Calculated properties

clean a-InGaZnO4 slab, O atom (bonded to C, and to Zn of the surface; accepting an H bond from O) of intact adsorbed hexafluoroacetylacetone (enol), 0.86 nm⁻² coverage | HSE06 ΔSCF on r²SCAN+rVV10 geometries (remark: not checked against measurements; one small patch, and a learned potential made the glass; at best metastable, as a reacted form is lower; a bond of the surface opens) | core-level O 1s binding-energy shift (relative to O bonded to C in gaseous Hhfac): -0.90 eV